| compound | case | method | remark | result |
|---|---|---|---|---|
| Ru(0001) surface with a monolayer of hydrogen adsorbed at fcc hollow sites | C atom (in C3H7O; bonded to 3 H and C; one of 2 alike) of reacted acetone (turned into C3H7O (with H from the slab, on Ru)), surface concentration Γ = 0.99 nm⁻² | r²SCAN ΔSCF on r²SCAN+rVV10 geometries | other products may be lower; the hole is probably overscreened in this small cell | C 1s XPS peak position on a Fermi-referenced binding-energy scale calibrated with one measured line 284.72 eV |
| bare α-Al2O3(0001) | C atom (bonded to O and 2 C, and to O of the surface) of intact adsorbed hexafluoroacetylacetone (enol), coverage 0.73 per nm² | r²SCAN ΔSCF on r²SCAN+rVV10 geometries | its lab check passed, but had no case like this; at best metastable, as a reacted form is lower; a bond of the surface opens | BE(C 1s) relative to E_vac of the surface prior to adsorption (single-line experimental calibration) 294.31 eV |
| bare Mo(110) surface | C atom (in C10H14CuO4; bonded to 3 H and C, and to Mo of the surface) of the adsorbed product of the step Cu(acac)2 → Cu(acac)* + acac*, surface concentration Γ = 0.89 nm⁻² | r²SCAN ΔSCF on r²SCAN+rVV10 geometries | its lab check passed, but had no case like this; the product may have lower forms | C 1s XPS peak position on a Fermi-referenced binding-energy scale calibrated with one measured line 285.05 eV |
| hydroxylated α-cristobalite SiO2(101) (single silanols, 4.9 OH/nm²) | C atom (in C9H23HfN3; bonded to 3 H and N; C-N 1.45 Å; one of 2 alike) of the adsorbed product of the step O-Hf(NEtMe)3* + H → O-Hf(NEtMe)2(NMeCHMe)* + H2 (earlier: Hf(NEtMe)4 binds at O-H and loses NEtMe as HNEtMe), surface concentration Γ = 0.61 nm⁻² | PBEsol ΔSCF on r²SCAN+rVV10 geometries | its lab check passed, but had no case like this; the product may have lower forms | BE(C 1s) relative to E_vac of the surface prior to adsorption (single-line experimental calibration) 290.57 eV |
| bare TiN(100) surface | C atom (in CH3O2S; bonded to 3 H and S) of reacted MeSO3H (split into CH3O2S (on Ti) and OH (on Ti)), surface concentration Γ = 0.86 nm⁻² | RPBE ΔSCF on r²SCAN+rVV10 geometries | its lab check passed, but had no case like this; other products may be lower; the hole is probably overscreened in this small cell | C 1s XPS peak position on a Fermi-referenced binding-energy scale calibrated with one measured line 285.96 eV |
| gaseous (ethyldimethylamine)trihydridoaluminium (AlH3(NEtMe2)) | C atom (bonded to 3 H and C), free molecule | PBEsol ΔSCF on r²SCAN+rVV10 geometries | its lab check passed, but lacked some of these elements | C 1s BE (vs. E_vac, one-point calibration to experiment) 290.97 eV; C 1s binding energy shift relative to C bonded to 4 H in gas-phase CH4 0.13 eV |
| bare, unpassivated (001) surface of the C54 polymorph of TiSi2 | C atom (in C4F3; bonded to 2 C, and to Si and Ti of the surface) of reacted hexafluorobutadiene (split into C4F3 (on Si and Ti) and 3 × F (on Ti)), surface concentration Γ = 0.64 nm⁻² | r²SCAN ΔSCF on r²SCAN+rVV10 geometries | its lab check passed, but had no case like this; the thin slab distorts; the surface is metastable, as it has a lower form; other products may be lower | C 1s XPS peak position on a Fermi-referenced binding-energy scale calibrated with one measured line 283.59 eV |
| bare Si(100), with buckled dimers (p(2×2)) | C atom (bonded to O, and to Si of the surface) of intact adsorbed CO, coverage 0.85 per nm² | PBEsol ΔSCF on r²SCAN+rVV10 geometries | less sure, as electrons probably drifted into a level that the hole pulls down | BE(C 1s) relative to E_vac of the surface prior to adsorption (single-line experimental calibration) 291.65 eV |